Task: estimate the r²SCAN result for AlInHf$_4$C$_2$ (space group No. 187).
Answer: Fermi-level DOS including spin-orbit effects 0.25 per eV per atom

Q: What does r2SCAN+rVV10 give for Ce$_4$Sb$_3$ (space group No. 220)?
A: The mean atomic volume is 31 Å3/atom.

Task: estimate the r²SCAN result for AlPd$_2$Ba (space group No. 194).
Answer: real part of the relative permittivity at 633 nm -3.2 and ε″(633 nm) 7.0

Q: What does r²SCAN give for V$_3$S (space group No. 133)?
A: The abs. cross section per particle volume (small sphere in water, 400–700 nm) is 11 μm²/μm³ and the abs. cross section per particle volume (small sphere in water, 700–1350 nm) is 3.7 μm²/μm³.

Task: estimate the r²SCAN result for BiPd$_7$As$_2$ (space group No. 139) (remark: elastically unstable).
Answer: elastic constant C$_{11}$ 191 GPa, elastic constant C$_{12}$ 124 GPa, elastic constant C$_{13}$ 116 GPa, elastic constant C$_{33}$ 189 GPa, elastic constant C$_{44}$ 44.7 GPa and elastic constant C$_{66}$ -8.3 GPa

Task: estimate the r²SCAN result for Au$_5$Pt$_3$La$_4$ (space group No. 6).
Answer: minimum Au–Au interatomic distance 2.84 Å, shortest Pt–Au distance 2.85 Å and shortest La–Pt distance 3.01 Å

Q: What does r2SCAN+rVV10 give for C$_5$H$_{11}$Cl$_2$O$_3$V (space group No. 2)?
A: The bulk/shear modulus ratio is 1.80, the v$_l$ is 3.58 km/s, the speed of sound (transverse waves) is 2.02 km/s, the average speed of sound is 2.25 km/s, the Debye temperature (Θ$_D$) is 313 K and the minimum lattice thermal conductivity is 0.93 W/m-K.

Q: What does HSE06 give for AuYLa$_2$Te$_5$ (space group No. 36)?
A: The theoretical bandgap is 0.5 eV.

Q: What does HSE06 give for CrMn$_4$O$_8$ (space group No. 12)?
A: The theoretical bandgap is 2.3 eV.

Task: estimate the r2SCAN+U result for Ba2MnZrO6 (space group Fm-3m).
Answer: total magnetic moment per atom 0.0 μB per atom

Q: What does r2SCAN with spin–orbit coupling give for CaPbBr4 (space group P2/m)?
A: The r2SCAN band gap with spin-orbit coupling is 3.09 eV.

Q: What does r²SCAN give for Sr6Au2P (space group Pnnm)?
A: The bulk resistivity times mean free path along the axis where the product is largest is 54.5 ×10⁻¹⁶ Ω m².